Computed values

[DFT (r2SCAN)] Cs2PbF5 (Immm, no. 71): formation energy = -2.63 eV/atom
[r2SCAN+rVV10] AlH5C6OCl2 (P-1, no. 2): formation energy = -0.56 eV/atom
[DFT (r2SCAN)] Cs2Hg(NO3)2 (C2/m, no. 12): formation energy = -0.93 eV/atom
[r2SCAN+rVV10] TlNp2Br6 (C2/m, no. 12): formation energy = -1.56 eV/atom
[DFT (r2SCAN)] Ru2HfGa (P4/mmm): formation energy = -0.64 eV/atom
[DFT (r2SCAN)] HfZrSb (P4/nmm, no. 129): formation energy = -0.64 eV/atom
[DFT (r2SCAN)] Sr3Au2In3 (Cmcm): formation energy = -0.67 eV/atom
[DFT (r2SCAN)] BaZn6Ga12 (R-3m, no. 166): formation energy = -0.01 eV/atom